Relaxed structures from a DFT study of interstitial Be at the In core of the 30° Shockley partial in InP (F-43m)

They can include metastable forms and reference structures, such as a clean host or a free molecule. Learned potentials proposed many of the starting structures, and made any amorphous part.

The defect in the dipole's cell (BeIn288P288, charge +3, net moment 1 μB), relaxed in r2SCAN:
577
Lattice="22.3452 -20.4671 0.9988 21.172 20.4671 -0.9253 0 0 16.707" pbc="T T T"
P 13.008 9.79 -0.403
P 27.515 9.781 -0.253
In 15.438 10.624 -0.274
In 29.915 10.633 -0.344
P 17.893 6.391 -0.227
P 25.142 6.378 -0.192
In 20.31 7.23 -0.19
In 27.541 7.233 -0.249
P 20.285 9.785 -0.206
In 22.698 10.631 -0.2
P 15.473 13.194 -0.248
P 22.702 13.187 -0.161
In 17.902 14.036 -0.17
In 25.108 14.038 -0.195
In 25.202 3.828 -0.131
P 17.982 16.598 -0.066
P 25.132 16.592 -0.113
In 20.409 17.472 -0.051
In 15.855 0.442 0.034
In 22.944 0.419 0.021
P 13.52 -0.481 0.141
In 27.998 -2.99 0.244
In 13.548 -3.035 0.295
P 30.531 -7.228 0.396
P 32.992 -3.745 0.391
In 11.179 -6.568 0.486
In 32.947 -6.343 0.496
P 11.227 -4.054 0.497
P 8.742 -7.295 0.621
In 6.351 -3.009 0.741
In 35.423 -2.951 0.882
P 6.39 -0.446 0.873
In 4.059 0.469 0.992
P 42.946 -0.435 1.095
In 40.559 0.438 1.157
P 4.408 3.002 1.246
P 35.654 -0.407 1.278
In 6.862 3.829 1.308
P 6.922 6.388 1.423
In 35.965 3.935 1.529
P 9.973 -0.639 1.634
P 35.981 6.468 1.565
In 9.36 7.197 1.619
P 11.891 2.92 1.719
P 33.549 3.165 1.725
In 31.151 7.279 1.696
P 31.139 9.82 1.729
In 11.795 10.657 1.667
In 14.3 3.823 1.845
P 14.244 6.382 1.764
P 28.765 6.394 1.829
P 16.656 9.787 1.824
In 26.31 10.634 1.842
In 28.807 3.846 1.889
P 21.522 6.381 1.905
In 16.668 7.226 1.853
In 23.93 7.231 1.895
P 23.904 9.784 1.886
In 19.078 10.629 1.883
P 19.098 13.189 1.921
P 26.307 13.186 1.879
In 21.514 14.043 1.938
P 19.179 2.979 1.954
P 26.424 2.973 1.956
In 21.587 3.828 1.968
P 21.574 16.601 2.033
In 23.987 17.469 2.004
P 31.321 -0.451 2.055
P 24.186 -0.44 2.106
In 12.243 0.408 2.145
In 19.342 0.43 2.13
In 26.577 0.425 2.068
In 21.951 -16.612 2.25
P 16.945 -0.425 2.184
In 33.55 0.693 2.157
P 19.537 -17.476 2.296
P 22.011 -14.056 2.336
In 24.429 -13.208 2.343
In 21.997 -6.388 2.341
P 21.931 -3.833 2.263
In 17.099 -2.977 2.299
In 24.339 -2.991 2.27
In 17.219 -13.17 2.401
P 17.209 -10.624 2.429
P 24.448 -10.649 2.374
In 19.619 -9.782 2.378
In 26.868 -9.81 2.42
P 19.587 -7.23 2.36
P 26.859 -7.246 2.388
In 14.754 -6.4 2.449
P 14.708 -3.846 2.41
P 29.241 -3.838 2.362
In 31.661 -2.986 2.42
In 29.277 -6.406 2.465
In 9.964 -3.104 2.48
P 31.727 -10.689 2.563
In 12.377 -9.811 2.569
P 12.358 -7.266 2.611
P 34.167 -7.226 2.604
In 7.538 -6.44 2.718
In 36.603 -6.42 2.83
P 7.561 -3.89 2.779
In 7.82 0.425 2.806
P 36.672 -3.852 2.931
In 39.121 -3.012 3.022
P 2.971 -0.439 3.099
P 39.367 -0.458 3.234
In 0.589 0.439 3.154
In 37.01 0.424 3.329
P 8.133 2.925 3.381
P 37.12 2.986 3.573
In 10.592 3.718 3.748
P 10.584 6.305 3.729
In 34.781 7.294 3.668
In 32.341 4.018 3.814
P 32.351 6.53 3.802
In 13 7.203 3.835
P 13.008 9.781 3.773
In 29.93 10.655 3.83
In 27.548 7.251 3.916
P 27.527 9.799 3.92
In 15.433 10.625 3.904
P 15.462 13.193 3.928
P 15.525 2.972 3.971
P 30.017 2.992 3.974
In 17.95 3.819 4.028
In 25.203 3.834 4.034
P 17.887 6.378 3.954
P 25.151 6.385 3.979
In 20.306 7.224 3.99
P 20.288 9.783 3.974
In 22.702 10.635 3.979
P 22.718 13.194 4.018
In 17.891 14.032 4.01
In 25.128 14.053 3.983
In 30.089 0.435 4.13
P 22.81 2.974 4.062
P 17.952 16.593 4.112
P 25.193 16.614 4.067
In 20.378 17.461 4.128
P 27.732 -0.454 4.198
P 20.577 -0.436 4.203
In 15.661 0.427 4.238
In 22.962 0.425 4.177
P 23.134 -17.473 4.336
In 25.559 -16.614 4.343
In 20.713 -2.987 4.343
In 18.351 -16.604 4.396
P 25.63 -14.057 4.436
In 20.812 -13.198 4.431
P 23.208 -7.241 4.437
P 18.315 -3.837 4.38
P 25.56 -3.848 4.378
In 27.97 -3.001 4.415
P 13.223 -0.434 4.371
P 18.399 -14.051 4.475
In 28.055 -13.217 4.503
P 28.089 -10.652 4.52
P 20.817 -10.642 4.465
In 16.008 -9.786 4.528
In 23.232 -9.799 4.459
P 15.977 -7.24 4.521
In 18.379 -6.388 4.45
In 25.623 -6.407 4.463
In 13.476 -2.984 4.478
P 13.606 -10.641 4.626
In 30.515 -9.815 4.632
P 30.529 -7.234 4.57
P 32.988 -3.754 4.554
In 11.117 -6.356 4.673
In 32.947 -6.351 4.665
P 11.059 -3.767 4.691
P 8.738 -7.263 4.798
In 6.439 -3.005 4.912
In 35.445 -3.003 5.01
P 6.729 -0.443 5.002
In 4.285 0.425 5.142
P 42.891 -0.447 5.287
In 33.547 0.687 5.325
P 35.778 -0.464 5.405
In 40.521 0.439 5.354
P 4.444 2.979 5.416
In 6.885 3.81 5.467
P 6.932 6.374 5.587
In 35.976 3.93 5.666
P 35.983 6.462 5.741
In 9.364 7.193 5.788
In 11.795 10.651 5.84
P 11.841 2.886 5.928
P 33.567 3.145 5.864
P 14.23 6.36 5.947
In 31.133 7.313 5.907
P 31.133 9.846 5.919
In 14.272 3.793 6.035
In 28.778 3.87 6.032
P 28.752 6.414 6.005
In 16.656 7.216 6.03
P 16.649 9.781 6.002
In 26.312 10.625 6.02
P 19.19 2.977 6.129
P 26.404 2.978 6.131
In 21.596 3.824 6.145
P 21.528 6.377 6.081
In 23.936 7.225 6.071
P 23.906 9.778 6.063
In 19.073 10.626 6.059
P 19.096 13.188 6.096
P 26.303 13.176 6.062
In 21.514 14.044 6.111
P 31.423 -0.395 6.212
In 26.491 0.429 6.247
P 21.573 16.603 6.2
In 23.987 17.478 6.163
P 16.972 -0.434 6.284
P 24.124 -0.449 6.295
In 19.365 0.428 6.272
In 21.94 -16.609 6.431
P 21.912 -3.841 6.448
In 24.315 -2.999 6.443
P 19.524 -17.476 6.473
P 22.005 -14.055 6.515
In 24.421 -13.201 6.522
P 19.579 -7.234 6.544
In 21.988 -6.396 6.521
P 14.711 -3.853 6.537
P 29.244 -3.828 6.527
In 17.102 -2.985 6.457
In 17.222 -13.173 6.574
P 17.206 -10.627 6.613
P 24.445 -10.643 6.551
In 19.616 -9.787 6.558
In 26.867 -9.808 6.599
P 26.859 -7.243 6.563
In 14.761 -6.404 6.608
In 29.278 -6.4 6.633
In 31.656 -2.943 6.557
In 12.104 0.401 6.567
P 31.728 -10.694 6.737
In 12.379 -9.811 6.706
P 12.363 -7.269 6.702
P 34.166 -7.234 6.775
In 7.535 -6.461 6.912
In 9.93 -3.104 6.921
In 36.6 -6.421 7.01
P 7.533 -3.914 7.002
P 36.651 -3.85 7.115
In 39.102 -3.008 7.202
P 2.988 -0.426 7.198
In 7.68 0.443 7.233
In 0.593 0.437 7.291
P 39.317 -0.451 7.431
In 36.962 0.472 7.508
P 8.091 2.962 7.584
P 9.932 -0.631 7.745
P 37.109 3.011 7.74
In 34.773 7.304 7.84
In 10.561 3.74 7.945
P 10.575 6.321 7.91
P 13.009 9.788 7.95
In 32.336 3.946 7.962
P 32.361 6.474 7.971
In 12.997 7.209 8.013
In 29.917 10.63 8.031
P 15.555 2.976 8.145
P 29.98 3.033 8.13
P 17.896 6.39 8.128
In 27.541 7.237 8.107
P 20.287 9.783 8.149
P 27.516 9.784 8.105
In 15.435 10.632 8.082
P 15.464 13.205 8.109
In 30.025 0.5 8.17
P 22.807 2.967 8.249
In 17.966 3.837 8.2
In 25.201 3.826 8.223
P 25.144 6.377 8.164
In 20.313 7.228 8.164
In 22.701 10.629 8.154
P 22.704 13.184 8.194
In 17.896 14.042 8.186
In 25.11 14.035 8.159
P 25.133 16.589 8.242
P 27.703 -0.454 8.333
P 17.96 16.606 8.285
In 20.391 17.474 8.302
P 20.541 -0.431 8.399
In 15.86 0.442 8.391
In 22.941 0.417 8.387
P 23.137 -17.476 8.507
In 25.565 -16.618 8.504
P 25.54 -3.853 8.548
In 20.699 -2.982 8.527
P 13.523 -0.48 8.497
In 18.353 -16.604 8.576
P 25.63 -14.061 8.603
In 20.809 -13.2 8.611
P 20.817 -10.646 8.642
In 23.23 -9.803 8.638
P 23.205 -7.246 8.614
In 18.365 -6.385 8.631
In 25.619 -6.411 8.636
P 18.295 -3.83 8.563
In 27.938 -3 8.556
P 18.397 -14.053 8.652
In 28.06 -13.232 8.67
P 28.088 -10.663 8.694
In 15.991 -9.783 8.706
P 15.957 -7.232 8.703
P 30.521 -7.242 8.741
P 32.976 -3.768 8.697
In 13.55 -3.035 8.651
P 13.579 -10.618 8.803
In 30.513 -9.825 8.805
In 11.18 -6.567 8.844
In 32.941 -6.368 8.829
P 11.229 -4.053 8.853
P 8.745 -7.296 8.984
In 6.352 -3.011 9.095
In 35.417 -2.988 9.188
P 6.391 -0.448 9.229
In 4.06 0.467 9.351
P 42.908 -0.431 9.464
In 40.511 0.435 9.54
P 35.687 -0.431 9.559
P 4.409 3.001 9.603
In 6.863 3.83 9.663
In 33.448 0.649 9.849
In 35.969 3.909 9.849
P 6.922 6.388 9.778
P 35.973 6.445 9.909
P 9.975 -0.639 9.988
In 9.361 7.198 9.974
In 11.797 10.654 10.02
P 11.892 2.921 10.074
P 33.544 3.128 10.052
P 14.245 6.384 10.119
In 31.162 7.256 10.097
P 31.144 9.801 10.104
In 14.302 3.824 10.199
In 28.79 3.863 10.237
P 28.763 6.405 10.192
In 16.669 7.228 10.205
P 16.656 9.79 10.177
P 23.905 9.781 10.241
In 19.078 10.631 10.235
In 26.311 10.632 10.201
P 26.308 13.184 10.234
P 31.202 -0.444 10.28
P 19.182 2.977 10.31
P 26.419 2.971 10.318
In 21.59 3.825 10.327
P 21.525 6.378 10.261
In 23.932 7.228 10.252
P 19.097 13.193 10.273
In 21.514 14.045 10.29
P 21.569 16.603 10.381
In 23.983 17.469 10.355
P 16.949 -0.426 10.542
P 24.186 -0.441 10.48
In 12.244 0.409 10.499
In 19.347 0.428 10.493
In 26.575 0.425 10.454
In 21.94 -16.617 10.606
P 21.927 -3.836 10.621
In 31.525 -3.055 10.626
In 24.333 -2.992 10.632
P 19.521 -17.479 10.654
P 22.002 -14.062 10.692
In 17.212 -13.181 10.75
In 24.422 -13.215 10.698
P 24.439 -10.656 10.729
In 19.614 -9.788 10.732
P 26.84 -7.26 10.74
P 19.584 -7.235 10.715
In 21.994 -6.392 10.697
P 29.141 -3.868 10.697
In 17.101 -2.979 10.656
P 17.203 -10.634 10.781
In 26.859 -9.823 10.772
In 14.754 -6.403 10.806
In 29.257 -6.438 10.804
P 14.709 -3.848 10.766
In 9.965 -3.104 10.835
P 31.727 -10.686 10.918
In 12.379 -9.819 10.928
P 34.171 -7.219 10.947
P 12.36 -7.273 10.968
In 7.538 -6.44 11.077
P 7.563 -3.89 11.134
In 36.604 -6.4 11.191
In 7.824 0.427 11.159
P 36.649 -3.816 11.295
In 39.109 -2.995 11.374
P 2.96 -0.438 11.454
In 0.575 0.439 11.511
P 39.246 -0.433 11.61
P 8.136 2.927 11.734
In 36.869 0.471 11.761
P 37.093 3.013 11.934
In 34.782 7.261 12.026
In 10.593 3.721 12.102
P 10.585 6.309 12.084
P 13.009 9.788 12.128
In 32.381 3.868 12.233
P 32.381 6.408 12.171
In 13.002 7.207 12.19
In 29.931 10.65 12.194
In 33.354 -1.007 12.335
P 15.525 2.971 12.325
P 30.004 3.011 12.327
P 17.887 6.377 12.306
P 25.151 6.383 12.339
In 20.305 7.224 12.342
In 27.547 7.247 12.285
P 20.288 9.783 12.325
P 27.527 9.796 12.28
In 15.435 10.63 12.256
In 22.701 10.636 12.331
P 15.465 13.204 12.28
In 25.128 14.054 12.335
P 22.814 2.971 12.423
In 17.949 3.819 12.381
In 25.206 3.833 12.4
P 22.718 13.195 12.368
In 17.895 14.042 12.362
P 25.192 16.615 12.416
In 30.168 0.486 12.514
P 17.95 16.606 12.46
In 20.378 17.467 12.477
P 20.587 -0.437 12.568
P 27.809 -0.44 12.567
In 15.659 0.426 12.592
In 22.976 0.422 12.556
P 23.13 -17.473 12.691
In 25.556 -16.612 12.696
P 18.318 -3.841 12.737
P 25.568 -3.84 12.739
In 20.716 -2.988 12.705
P 13.221 -0.436 12.724
In 18.34 -16.604 12.753
P 18.39 -14.052 12.829
P 25.629 -14.054 12.79
In 20.805 -13.198 12.786
P 20.815 -10.642 12.819
In 23.231 -9.796 12.815
P 23.211 -7.237 12.793
In 18.377 -6.394 12.806
In 25.628 -6.401 12.823
In 13.476 -2.986 12.832
In 27.975 -2.986 12.798
In 28.056 -13.214 12.858
P 28.089 -10.646 12.874
In 16.003 -9.801 12.883
P 15.975 -7.252 12.876
P 30.52 -7.22 12.922
P 32.977 -3.714 12.89
P 13.603 -10.67 12.98
In 30.516 -9.811 12.987
In 11.116 -6.359 13.028
In 32.951 -6.393 13.013
P 11.059 -3.77 13.045
P 8.739 -7.267 13.155
In 6.438 -3.001 13.263
P 6.731 -0.441 13.352
In 35.548 -2.984 13.458
In 4.288 0.428 13.489
P 42.857 -0.439 13.637
In 40.478 0.446 13.705
P 4.446 2.982 13.767
In 6.886 3.814 13.819
P 35.546 -0.309 13.894
P 6.934 6.379 13.94
In 35.925 3.884 14.052
P 35.967 6.424 14.105
In 9.366 7.199 14.142
P 33.597 2.869 14.249
In 11.797 10.66 14.196
Be 33.64 0.757 14.329
P 11.841 2.886 14.28
P 14.23 6.361 14.3
In 31.158 7.27 14.254
P 31.141 9.811 14.266
In 14.272 3.794 14.387
In 28.79 3.857 14.418
P 21.525 6.379 14.434
P 28.763 6.401 14.365
In 16.657 7.215 14.38
In 23.931 7.227 14.425
P 16.651 9.78 14.35
P 23.903 9.78 14.416
In 19.074 10.626 14.409
In 26.308 10.627 14.374
P 19.099 13.188 14.445
P 26.301 13.177 14.415
P 19.188 2.977 14.482
P 26.415 2.971 14.493
In 21.594 3.826 14.499
In 21.516 14.045 14.461
P 21.576 16.605 14.546
In 23.989 17.48 14.512
P 16.969 -0.436 14.637
P 31.705 -0.27 14.57
In 19.36 0.428 14.625
In 26.563 0.425 14.633
P 24.178 -0.442 14.66
P 19.516 -17.47 14.829
In 21.935 -16.605 14.783
P 21.927 -3.837 14.806
In 17.1 -2.987 14.811
In 24.333 -2.994 14.812
P 22.005 -14.049 14.867
In 17.205 -13.193 14.934
In 24.423 -13.193 14.875
P 24.454 -10.633 14.904
In 19.61 -9.791 14.913
P 19.582 -7.237 14.899
P 26.881 -7.22 14.919
In 21.992 -6.393 14.878
P 14.71 -3.858 14.89
P 29.293 -3.782 14.89
In 12.101 0.401 14.919
P 17.2 -10.642 14.968
In 26.876 -9.79 14.954
In 14.759 -6.41 14.961
In 29.302 -6.366 15.001
In 31.708 -2.882 14.977
P 31.73 -10.685 15.092
In 12.379 -9.824 15.057
P 12.362 -7.28 15.054
P 34.169 -7.213 15.14
In 7.531 -6.455 15.262
In 9.928 -3.103 15.273
In 36.611 -6.42 15.368
P 7.53 -3.909 15.354
P 36.693 -3.843 15.535
P 2.992 -0.425 15.541
In 39.14 -2.99 15.57
In 0.6 0.442 15.625
In 7.68 0.444 15.585
P 39.284 -0.433 15.795
P 8.091 2.964 15.935
In 36.929 0.509 15.953
P 9.93 -0.63 16.097
P 37.115 3.042 16.127
In 34.77 7.298 16.198
In 10.561 3.74 16.298
In 32.39 3.876 16.283
P 10.576 6.322 16.262
P 32.377 6.421 16.316
In 12.997 7.21 16.365
P 15.553 2.976 16.496
P 30.018 3.007 16.494
In 30.202 0.478 16.618
P 22.807 2.97 16.599
In 17.963 3.838 16.551
P 20.543 -0.429 16.746
P 27.83 -0.44 16.704
P 23.14 -17.472 16.854
In 18.357 -16.591 16.937
In 25.567 -16.613 16.853
P 18.296 -3.829 16.915
P 25.585 -3.835 16.908
In 20.699 -2.981 16.879
P 25.634 -14.055 16.954
P 18.402 -14.042 17.01
In 20.814 -13.191 16.965
In 28.063 -13.225 17.023
P 28.093 -10.655 17.047
P 20.824 -10.637 16.995
In 23.238 -9.792 16.992
P 23.221 -7.235 16.968
In 18.365 -6.385 16.984
In 25.636 -6.395 16.995
In 15.99 -9.786 17.06
P 15.958 -7.234 17.056
P 13.578 -10.623 17.156
In 30.517 -9.812 17.162
